Computed values

A S–Sc defect pair (S_O–Sc_Hf) in monoclinic hafnia (P21/c, no. 14) (charge 0, spin 1/2, on the O site with 3 Hf at a mean 2.08 Å, about C1 symmetry, nucleus: O with 3 Hf at 2.08 to 2.15 Å, 2.99 Å from the atom with the most spin) was studied in r2SCAN on HSE06 geometries (remark: this charge is never the stable one), where its quadrupole coupling eQVzz/h of ¹⁷O equals 1.63 MHz and its net spin on the atom (in its Voronoi cell) equals 0.029 electrons.